First-principles data

the reaction Rh(EtCp)(CO)2* + H* → Rh(CO)2* + EtCpH* on Rh(111) precovered with 10.2 H per nm², 1.57 nm² cell, EtCpH: 1-ethylcyclopentadiene
functional: optB88-vdW//rev-vdW-DF2
remark: the same calculation in rev-vdW-DF2 missed its lab check on clean surfaces' barriers; the barrier may be too high, as the path starts above the reactants' lowest state
transition-state energy relative to the separately adsorbed reactants: 1.89 eV

the reaction Al(CH3)2ClI* + ZrI3* → Zr(CH3)I3* + Al(CH3)ClI* on Al-terminated D023-ZrAl3(110)
functional: RPBE//rev-vdW-DF2
remark: the barrier may be too low, as DFT didn't follow the whole path
transition-state energy relative to the separately adsorbed reactants: 1.32 eV

Ir(100) surface reaction Ir(acac)3* + O* → Ir(CH3C(O)CHC(CH2)O)(acac)2* + OH*, acac: acetylacetonate
functional: r²SCAN+rVV10//rev-vdW-DF2
remark: the same calculation in rev-vdW-DF2 missed its lab check; the barrier may be too low, as DFT didn't follow the whole path
transition-state energy relative to the separately adsorbed reactants: 0.79 eV

the reaction Mo(CH2CHCH2)Cp(CO)2* + H* → MoCp(CO)2* + CH3CHCH2* on Mo(110) precovered with 4.6 H per nm², 1.75 nm² cell
functional: RPBE//rev-vdW-DF2
remark: a bond is so stretched that an adsorbate may be little more than its pieces; an adsorbed state may be short-lived; a lower path, on which other bonds change too, may exist; the barrier may be too low, as DFT didn't follow the whole path; DFT didn't follow the whole path
transition-state energy relative to the separately adsorbed reactants: 1.04 eV